First-principles data

Formula & Space group & Theory & Incompressibility [GPa] \\
\hline
trigonal ZrNbMn$_4$ & No. 164 & PBEsol & 223 \\
Mg4HgSeTe4 & Imm2 & PBEsol & 39 \\
rhombohedral Ta$_3$WC$_3$ & No. 160 & PBEsol & 315 \\
trigonal SnGeSi$_4$ & No. 156 & GFN1-xTB (tight binding) & 73 \\
monoclinic Ca$_5$ZnO$_6$ & No. 12 & SevenNet-0 (machine-learned potential) & 106 \\
orthorhombic BaMgCdPAs & No. 36 & PET-MAD-S 1.6 (machine-learned potential) & 50 \\
rhombohedral Ti$_3$WRu$_4$ & No. 166 & PBEsol & 254 \\
monoclinic Cs$_2$CaCd$_2$S$_4$ & No. 12 & PET-OMAD-S (machine-learned potential) & 28 \\
monoclinic H$_2$MgHgO$_2$F$_2$ & No. 6 & PBEsol & 78 \\
orthorhombic La$_3$IrAu & No. 63 & SevenNet-0 (machine-learned potential) & 46 \\
cubic Co$_8$Fe$_4$SiGe$_3$ & No. 221 & PET-OMat-S (machine-learned potential) & 165 \\
monoclinic YAu$_3$Ga$_2$ & No. 12 & MACE-MPA-0 (machine-learned potential) & 89 \\
LaAu4 & I4/mmm & HSE06 & 100 \\
rhombohedral In$_2$Ga$_3$Al$_3$As$_8$ & No. 160 & MACE-MPA-0 (machine-learned potential) & 64 \\
orthorhombic SrMgAu & No. 62 & PET-OMat-S (machine-learned potential) & 40 \\
monoclinic Zr$_2$Ti$_2$As$_4$Te$_3$Se & No. 5 & PET-OMAD-S (machine-learned potential) & 79 \\
NbVMoSi & Ama2 & PET-OMat-S (machine-learned potential) & 191 \\
tetragonal Ni$_2$AgAl$_3$ & No. 123 & PBEsol & 144 \\
Ti2CAs & P63/mmc & HSE06 & 191 \\
Ba2PN3 & P-1 & PBEsol & 83 \\
orthorhombic Y$_2$Se$_2$Te & No. 71 & PBEsol & 41 \\
orthorhombic Al$_3$Ga$_2$NP$_4$ & No. 44 & PET-MAD-S 1.6 (machine-learned potential) & 91 \\
trigonal ScTlGeCl$_6$ & No. 149 & PBEsol & 19 \\
orthorhombic Zr$_3$Pt$_4$Si$_4$ & No. 71 & PET-OMat-S (machine-learned potential) & 181 \\
monoclinic La$_4$NiPd$_3$Zn$_2$ & No. 8 & PBEsol & 84 \\
tetragonal Ta$_5$Mo & No. 123 & PET-OMat-S (machine-learned potential) & 196 \\
orthorhombic Ca$_2$Ni$_2$Zn & No. 71 & PBEsol & 68 \\
orthorhombic Cd$_6$MgZnS$_6$Se$_2$ & No. 42 & PET-OMAD-S (machine-learned potential) & 59 \\
SrNi2Si2 & I4/mmm & PBEsol & 90 \\
tetragonal BaAu$_2$SnSb & No. 119 & PET-OMAD-S (machine-learned potential) & 67 \\
trigonal Al$_2$BP$_2$As & No. 156 & PET-MAD-S 1.6 (machine-learned potential) & 93 \\
tetragonal Cd$_2$HgZnS$_4$ & No. 121 & PBEsol & 65 \\